DFT results

According to PBEsol, K2SbNbO6 (space group Pmm2) (remark: doubtful) has a hole mass (harmonic mean over directions) of 1.177 m_e.
According to PBE, zinc-blende CdSe has a hole mass (harmonic mean over directions) of 0.143 m_e, a shear modulus (Hill average) of 15.34 GPa, a Young's modulus (Hill average) of 41.38 GPa, an elastic constant C11 of 57.44 GPa and an elastic constant C12 of 39.65 GPa. When CdSe (F-43m) is measured, the Young's modulus is 53 GPa (film, on GaSb (211)B substrate, nanoindentation). When CdSe (P63mc) is measured, the hole mass is 0.6 m_e and the shear modulus is 15 GPa (polycrystal, 298 K).
According to PBE+D3(BJ), GeSi2N4 (space group P21/m) (+3% shear strain between [010] and [100]) has a hole mass (harmonic mean over directions) of 1.099 m_e.
At the PBE level, Sc2GaN3 (space group P-3m1, No. 164) shows a hole mass (harmonic mean over directions) of 0.621 m_e, a shear modulus (Hill average) of 104.1 GPa, a Young's modulus (Hill average) of 266.5 GPa, an elastic constant C11 of 396.9 GPa and an elastic constant C12 of 125.3 GPa.